amorphous In-Ga-Zn-O (In:Ga:Zn = 1:3:6), Zn atom (bonded to 4 O; 3.76 Å from the defect) at an O vacancy (charge +2; the missing O was bonded to 1 Ga and 3 Zn; nearest metals Zn at 2.0 Å, Zn at 2.1 Å, Zn at 2.1 Å, Ga at 2.5 Å and Zn at 3.2 Å) | r²SCAN (remark: such values missed their lab check; a learned potential made the glass) | quadrupole coupling C_Q of ⁶⁷Zn -19.5 MHz | field-gradient asymmetry η 0.56
O2 molecule at an interstitial site in amorphous InGaZnO with an In:Ga:Zn ratio of 1:3:2, next to a void, where at charge 0 it settles as molecular O2 in the triplet state, both O atoms lacking bonds to metal cations | HSE06 (relaxed in HSE06) (remark: a learned potential made the glass; not checked against measurements, and a related check on crystals missed; one site in one model) | effective correlation energy U 0.39 eV
Sb2Te3, tellurium recoil atom, tetradymite structure, site with 3 Sb neighbours, 140 atoms, T = 0 K, r2SCAN+rVV10 lattice, knock-on along [-1 0.34 0.66 -0.45] at 100° to the closest bond direction, path passing 1.7 Å from the Te atom 3.5 Å ahead, one run, E_PKA = 17.2 eV | r2SCAN molecular dynamics | time of the highest potential energy 199.1 fs | distance of the struck atom from its site (at the highest potential energy) 3.46 Å | closest Sb-Sb approach in the cell 3.15 Å | closest Sb-Te approach in the cell 2.31 Å | closest Te-Te approach in the cell 2.18 Å
zinc-blende InSb (F-43m), Pb on In's site | DD-RSH-CAM (remark: this method missed its lab check) | highest stable charge 1 e | lowest stable charge 0.00 e
otherwise H-covered diamond(111), reaction H(g) + CH3* → CH4(g) (abstraction by a radical) at a surface C atom, a neighbouring C bears H, 0.88 nm² cell | r2SCAN+rVV10 (remark: this method missed its lab check on barriers) | activation barrier (from the adsorbed state) 0.98 eV | transition-state energy (relative to the separated reactants) 0.95 eV | reverse barrier (from the adsorbed products) 2.34 eV
MoSi2 (I4/mmm), free-standing 1.17 nm thick (001) film, 9 atomic layers, both faces Si-terminated and cut 1.29 Å above the next Mo layer, with 9.7 N atoms/nm² adsorbed in an ordered layer on the top face, 300 K, current along [010], by projection on atomic spheres | r²SCAN | share of the ballistic conductance (on the adsorbed N) 8.4 % | share of the ballistic conductance (layer 1 from the top, Si) 1.8 % | share of the ballistic conductance (layer 2 from the top, Mo) 33.5 % | share of the ballistic conductance (layer 3 from the top, Si) 1.4 % | share of the ballistic conductance (layer 4 from the top, Si) 1.0 % | share of the ballistic conductance (layer 5 from the top, Mo) 16.5 %
(100)-oriented Si slab with a 2×1 reconstruction and every dimer atom singly terminated by Br, one impact of a neutral 35 eV Ar atom, normal incidence, aimed 0.1 Å from the highest atom (Br), path passing 0.10 Å from Br 2.1 Å above the top and 0.70 Å from Si at the top, slab at 0 K, at peak force on the projectile | r2SCAN molecular dynamics (remark: one trajectory, not a mean) | force on the projectile 77.1 eV/Å | distance from the projectile to the nearest Br atom 1.46 Å | depth of the projectile (below the host's highest atom, negative above it) -3.39 Å | kinetic energy of the projectile 1.80 eV
16-formula-unit rock-salt MgO supercell with 1 Nb_Mg and 3 Li_Mg, lowest arrangement found, stress-free, space group Fmm2, pseudocubic axes a ≤ b ≤ c, single domain at 0 K and fixed strain | GGA-PBEsol (remark: not checked against measurements; r2SCAN+rVV10 misses the rise in permittivity seen in real (Be,Mg)O films) | permittivity between fields of ±1 MV/cm (along c) 14.2 | polarization induced by 1 MV/cm (along c) 1.17 μC/cm² | energy density stored at 1 MV/cm (along c) 0.58 J/cm³
amorphous indium-gallium oxide (1:1 In:Ga), O atom (bonded to 2 In and 1 Ga at 1.91 to 2.11 Å), non-defective cell, melt-quench realization 5 | r²SCAN (remark: such values missed their lab check; a learned potential made the glass; the sign means little, as η is near 1) | quadrupole coupling C_Q of ¹⁷O 4.15 MHz | field-gradient asymmetry η 0.95
a bilayer of GaSe-type In2SSe (Se-In-In-S from the bottom) on GaSe-type In2SSe (S-In-In-Se from the bottom) midway between AbbA BaaB and AbbA CbbC stacking, sites lettered from the bottom, anions in capitals | DFT-LDA (remark: not checked against measurements) | energy relative to AbbA BaaB stacking 17.26 meV per unit cell | interlayer spacing between the facing atomic planes 3.052 Å
Be atom inserted into amorphous NbN, largest interstitial voids as initial sites, relaxed, arithmetic mean over sites | PBEsol on r2SCAN geometries (remark: not checked against measurements; a learned potential made the glass; the glass settled further at some sites) | solution energy (against bulk Be) -0.40 eV
RhSi (P213, No. 198), B20 structure, (001)[010] slip system sheared, remaining stresses relaxed | RPBE | true shear stress (at 1.4% shear strain) 1.27 GPa | true shear stress (at 3.5% shear strain) 3.14 GPa | true shear stress (at 7% shear strain) 6.02 GPa | true shear stress (at 10.5% shear strain) 8.36 GPa | true shear stress (at 12.2% shear strain) 9.20 GPa | true shear stress (at 14% shear strain) 9.74 GPa
O2 on β-Si3N4(0001) with 6.0 H atoms bonded to surface Si and 6.0 NH groups per nm², coverage 0.67 per nm², reacted: O2H (with H from the surface, on Si) | HSE06-D3//r2SCAN+rVV10 (remark: not checked against measurements; other products may be lower) | reactive adsorption energy from the gas (negative if exothermic) -2.43 eV
amorphous gallium-zinc oxide (1:1 Ga:Zn), O atom (neighbours Ga at 1.86 Å (which has 4 O), Ga at 1.86 Å (4 O), Ga at 1.89 Å (4 O)), melt-quench model no. 1, without defects, 1 eV smearing, energy calibration from the experimental ZnO peak position | LAK with a full core hole on r2SCAN geometries (remark: not checked against measurements; a learned potential made the glass) | peak cross-section of the O K-edge absorption (1st of 3 peaks) 1.14 Mb | peak cross-section of the O K-edge absorption (2nd of 3 peaks) 1.10 Mb | peak cross-section of the O K-edge absorption (3rd of 3 peaks) 0.41 Mb
parallel bilayer of Bi2Te3 in AbCaB AbCaB stacking, stacking written from the bottom layer up, anion sites capitalized | HSE06 on r2SCAN+rVV10 geometries (remark: not checked against measurements) | valence band maximum relative to the vacuum above (at 0.08 of the way from Γ to K) -5.495 eV | share of the valence band maximum on layer 1 from the bottom 50 % | share of the valence band maximum on layer 2 from the bottom 50 % | conduction band minimum relative to the vacuum above (at Γ) -4.312 eV | share of the conduction band minimum on layer 1 from the bottom 50 % | share of the conduction band minimum on layer 2 from the bottom 50 %
amorphous In-Ga-Zn-O (In:Ga:Zn = 2:1:2), Ga atom (bonded to 5 O; 3.66 Å from the defect) at interstitial H (charge -1; as H on metal; nearest metals In at 1.8 Å, In at 2.2 Å, Ga at 2.7 Å, Zn at 2.8 Å and Ga at 2.9 Å) | r²SCAN (remark: not checked against measurements; a learned potential made the glass; usually not the lowest form at this charge; without the cell's charged background, about 0.2 eV higher per unit of positive charge; with the core hole its sign may differ) | initial-state Ga 1s binding-energy shift (relative to its element's mean in the defect-free film) -0.37 eV | initial-state Ga 1s binding-energy shift (relative to the same atom without the defect) -0.18 eV
*AlH(CH3)2I + *Cu → *AlH(CH3)I + *Cu(CH3) on CuAl(001) (η2, Al/Cu-terminated, cell axes b < c < a) | r2SCAN+rVV10//rev-vdW-DF2 (remark: the same calculation in rev-vdW-DF2 missed its lab check) | activation barrier from the separately adsorbed reactants 0.35 eV
H2 on Rh(111) with 2.5 Me-amd nm⁻² preadsorbed, 1.57 nm² cell, Me-amd: N,N'-dimethylacetamidinate | rev-vdW-DF2 (remark: this method missed its lab check on clean surfaces; it may split as it lands) | adsorption energy (negative if bound) -0.35 eV
zinc blende GaAs (F-43m, No. 216), W_{Ga} center, charge 0, 1 unpaired e⁻, defect conc. 1E20/cm³ | HSE06 (partly with r2SCAN force constants) + T-matrix and Boltzmann transport (remark: the same calculation in r2SCAN missed its lab check; leaves out scattering by the defect's spin or reorientation; from a small supercell, whose images affect the defect strongly; the force constants are rough) | reduction of the lattice thermal conductivity at 300 K 39 % | added thermal resistivity at 300 K 14 m K/kW
CH3CH2CH3 adsorbed on Si/Ti-terminated Ti5Si3(0001) | optB88-vdW//rev-vdW-DF2 (remark: the same calculation in rev-vdW-DF2 missed its lab check on binding energies; the program warned about an electronic state) | harmonic free energy of adsorption at 10 Pa (200 °C) 0.68 eV | harmonic free energy of adsorption at 10 Pa (300 °C) 0.92 eV | harmonic free energy of adsorption at 10 Pa (400 °C) 1.16 eV
perovskite SrHfO3 with 1 Mg for Hf and 1 W for Hf in 8 formula units, lowest arrangement found, stress-free, space group P-1 | GGA-PBEsol (remark: not checked against measurements) | calculated band gap 2.25 eV
CH3OH adsorbed on Mo(110) with an I precoverage of 5.3 nm⁻², surface cell area 1.12 nm² | rev-vdW-DF2 (remark: the layer rearranges into a higher form than its reference, and a lower one may exist) | shortest bond from adsorbate O to surface Mo 2.24 Å | longest C-H bond length within the adsorbate 1.10 Å | C-O bond length within the adsorbate 1.44 Å | O-H bond length within the adsorbate 0.98 Å
hexagonal La2O3 (P-3m1), C on O's site, charge 0, spin 1, on the O site with 6 La at a mean 2.73 Å, about C2h symmetry, nucleus: La with 6 O at 2.34 to 2.74 Å and 1 C at 2.80 Å, 2.8 Å from the atom with the most spin, mean of 2 alike | r2SCAN on HSE06 geometries | net spin on the atom (in its Voronoi cell) 0.018 electrons
P on N's site beside a vacancy of N in free-standing monolayer h-BN | HSE (remark: depends on the cell's size; a lower bound, as the guest's own compounds aren't counted; not checked against measurements) | formation energy when neutral (B-rich, with P from black P) 5.45 eV | formation energy when neutral (N-rich, with P from black P) 10.79 eV